Formula; Case; Functional; Remark; C-H distance in the transition state (breaking bond) [Å]; Magnitude of the transition state's imaginary frequency (rigid slab) [cm-1]; Net Bader charge on the adsorbate in the transition state [e]; Zero-point correction to the forward barrier [eV]
dissociation of adsorbed CH3CH2CH3 into adsorbed CH3CH2CH2 and H on Pt(111); -; rev-vdW-DF2; -; 1.53; 921; 0.20; -0.12
reaction RhCp(CO)2* → Rh(cyclo[CCHCHCHCH])(CO)2* + H* on Rh(100); -; rev-vdW-DF2; -; 1.54; 762; -0.50; -0.11
the reaction Mo(CH2CHCH2)Cp(CO)2* → Mo(cyclo[CCHCHCHCH])(CH2CHCH2)(CO)2* + H* on Mo(110) precovered with 9.1 CO per nm²; 1.75 nm² cell; rev-vdW-DF2; the barrier may be far too high, as the path may not begin at the reactant's lowest pose; 1.38; 764; -1.46; -0.15
splitting of chemisorbed CH3CH into adsorbed CH3C and a hydrogen adatom on Al-terminated NiAl(100); -; rev-vdW-DF2; -; 1.82; 913; -1.92; -0.20
the reaction cod* → cyclo[CH2CH2CHCHCH2CHCHCH]* + H* on Al/Cu-terminated η2-CuAl(001) (axes b < c < a); cod: 1,5-cyclooctadiene; rev-vdW-DF2; -; 1.81; 250; -1.89; -0.18
reaction (CH3)2NNH2* → CH3N(CH2)NH2* + H* on Ru(0001) precovered with 1.3 DMBD per nm²; 1.59 nm² cell, dmbd: 2,3-dimethylbutadiene; rev-vdW-DF2; -; 1.45; 976; -0.03; -0.16